Compound, Symmetry, Method, Formation energy per atom [eV/atom]
Y6MgIn3, P2_1/m, r2SCAN meta-GGA, -0.40